DFT results

Formula	Symmetry	Method	Result
Al2 Cs1 Ga1 I8	#148	r²SCAN+rVV10	heat of formation -0.89 eV per atom
C<sub>5</sub>H<sub>13</sub>NO	#14	r²SCAN+rVV10	m<sub>e</sub>* 2.70 mₑ
Ag1 Sc1 Se4 Sn1	#74	r²SCAN+rVV10	Fermi-level density of states 0.019 per eV per atom
Ti12ZnGa3	P4/mmm	r²SCAN	number of electrons in occupied 4p states per Ga atom 2.8; centre of gravity of the occupied Ga 4p states with respect to the Fermi energy -2.62 eV
Hf1 Mo1 Nb1	#107	r²SCAN	real part of the relative permittivity at 633 nm 6.1; imaginary part of the dielectric constant at a wavelength of 633 nm 30
La1 Rh1 Sn3	#10	r²SCAN	imaginary dielectric function ε<sub>2</sub> (interband only) at 0.5 eV 38; imaginary dielectric function ε<sub>2</sub> (interband only) at 0.75 eV 19; imaginary dielectric function ε<sub>2</sub> (interband only) at 1 eV 14; imaginary dielectric function ε<sub>2</sub> (interband only) at 1.25 eV 15; imaginary dielectric function ε<sub>2</sub> (interband only) at 1.5 eV 17; imaginary dielectric function ε<sub>2</sub> (interband only) at 2 eV 17
Co1 Rh4 Ti5	#123	r²SCAN	mean atomic volume 14.5 Å³ per atom
Cu1 F6 Rb3	#87	r²SCAN	largest local spin moment inside an integration sphere 1.22 μB
Ir2 Si3 Ti3	#63	r²SCAN	plasma frequency ω<sub>p</sub> 3.10 eV; RMS Fermi velocity 3.01 ×10⁵ m/s; ρ<sub>0λ</sub> product 16.6 ×10⁻¹⁶ Ω m²; smallest principal plasma frequency 2.94 eV; maximum plasma frequency 3.28 eV; resistivity–mean free path product along the best axis 14.4 ×10⁻¹⁶ Ω m²
Al1 O2 S1 Y1	#99	r²SCAN	VB1–VB2 splitting 0.00 eV
Ge1 Li2 Se4 Zr1	#10	r²SCAN	mean Bader atomic volume of lithium 4.0 Å³; mean Bader atomic volume of zirconium 13.7 Å³; mean Bader atomic volume of germanium 16.8 Å³; mean Bader atomic volume of selenium 32.7 Å³
H5 Rb7 Se1	#63	r²SCAN+rVV10	calculated direct gap E<sub>g</sub>^dir 2.50 eV